crystal	system	theory	remark	biaxial strain of the α-In2Se3-type Ga2Se3 layer [%]	magnitude of the electrostatic potential drop across a lone α-In2Se3-type Ga2Se3 layer on this lattice [V]	biaxial strain of the GaSe-type InTe layer [%]
monolayer GaSe-type InTe on a polar monolayer of α-In2Se3-type Ga2Se3	√3×√3 on 2×2 cells, rotated by 30°, the polar layer strained to fit	r2SCAN+rVV10	not checked against measurements	-1.45	1.322	0.00